Formula & Symmetry & measured & Method & E_form [eV atom⁻¹] \\
\hline
ScInTeO6 & P321 & - & r²SCAN+rVV10 & -2.2 \\
Nd2PtAl3 & R-3m & - & r2SCAN & -0.8 \\
Zr12O13 & C2 & - & r2SCAN & -3.0 \\
Tl2Ge2O7 & Imma & - & r2SCAN & -1.3 \\
CsK2NaGe9 & I4mm & - & r2SCAN & -0.1 \\
C15 HfV2 & Fd-3m & - & PBEsol & 0.0 \\
Ti8VReOs2B12 & P2/m & - & PBEsol & -1.0 \\
ZrReSi & P-62m & - & r2SCAN & -0.8 \\
TiTa2V2C3 & R-3m & - & r2SCAN & -0.7 \\
alpha-Ga2O3 & - & Ga2O3 (monoclinic, C2/m): formation enthalpy = -1089.1 kJ/mol (298 K) & r2SCAN & -2.1 \\
ThCoC2 & Amm2 & - & r2SCAN & -0.3 \\
WC & R3m & WC (α, P-6m2): formation enthalpy = -9.67 kcal/mol (298.15 K) & r2SCAN & -0.1 \\
RuZn & Pm-3m & - & r2SCAN & 0.1 \\
Cu3Au-type Pt3In & - & - & r2SCAN & -0.4 \\
Ca2NH & Fd-3m & - & r2SCAN & -0.9 \\
V2NiBe2Si & Cmcm & - & r2SCAN & -0.5 \\
InSbO4 & I4_1md & - & r2SCAN & -1.7 \\
Fe4Co3B2 & P4/mmm & - & r2SCAN & -0.1 \\
L12 TaCo3 & - & - & r2SCAN & -0.1 \\
PdHfO4 & Pnc2 & - & r2SCAN & -2.1 \\
Ti4Ta9V5Ge6C12 & P3m1 & - & r2SCAN & -0.7 \\
KBeAs & C2/m & - & r2SCAN & -0.6 \\
LiBaN & P6_3/mmc & - & r2SCAN & -0.4 \\
RbC9 & Cmme & - & r2SCAN & -0.1 \\